r²SCAN+rVV10 gives the reaction Y-O-H* + HfCl4 → Y-O-HfCl3* + HCl (next cycle's ligand exchange; following O-H* + YCp3 → O-Y(C5H5)2* + CpH and then O-Y(C5H5)2* + H2O → O-Y(C5H5)(OH)* + CpH and then O-Y(C5H5)(OH)* + H2O → O-Y(OH)2* + CpH; the grafted Y is bonded to three O and one OH of the surface) on SiO<sub>2</sub>(101) surface (α-cristobalite) bearing 4.9 OH/nm² as single silanols (1.63 nm² cell) (remark: a surface group had already gained or lost an atom, unlike in the equation; the starting fragment isn't quite the equation's) a Hf–O distance for the bond formed in the reaction, in the product of 1.83 Å.